{"formula": "LaNbO₄", "sg": "I4₁/a", "case": "+3% (001) biaxial strain, out-of-plane dimension fixed", "xc": "MACE-MPA-0 (machine-learned potential)", "energy relative to the unstrained cell [meV/atom]": 21.13, "mean in-plane stress, positive in tension [GPa]": 7.121}
{"formula": "InB₄N₄P", "sg": "R3m", "xc": "DFT (PBE)", "density [g/cm³]": 4.602, "mean distance to the nearest neighbour [Å]": 1.674, "lattice constant a [Å]": 2.713, "lattice constant c [Å]": 41.60, "mean distance from the In site to its 4 nearest neighbours [Å]": 2.619}